DFT results

Formula & Case & Theory & Remark & Harmonic vibrational wavenumber [cm^-1] \\
\hline
cubic yttrium sesquioxide & germanium at the yttrium position complexed with silicon at the yttrium position (GeY–SiY), charge +2, C1 symmetry, local vibrational mode: the highest of 4 found about its light atoms, mainly a stretch of O-Si & RPBE at r²SCAN's lattice & its lab check passed, but had no case like this & 807 \\